Calculated properties

TiSn3S4Te4 (C2/m), neutral Te vacancy (next to 2 Sn, 1 Te and 1 Ti), 36-atom cell, from the pure elements | PBEsol | formation energy: 0.6 eV
tantalum molybdenum nitride (TaMo$_{2}$N$_{3}$) (P$\bar{3}$1m, No. 162), V$_{N}^{0}$ defect, vs. pure elements, 36 atoms/cell | HSE06 (remark: doubtful: it includes the strain energy of another functional's geometry) | formation energy: 2.1 eV
Hg$_{3}$ZnSe$_{2}$Te$_{2}$ (Pm, No. 6), V$_{Zn}^{0}$ defect, vs. pure elements, 32 atoms/cell | r2SCAN+SOC (remark: doubtful: it includes the strain energy of another functional's geometry) | formation energy: 1.8 eV
Ge3Si5 (I-42m), neutral Si vacancy (next to 3 Ge and 1 Si), 64-atom cell, Ge-rich | PBEsol (remark: doubtful) | formation energy: 2.9 eV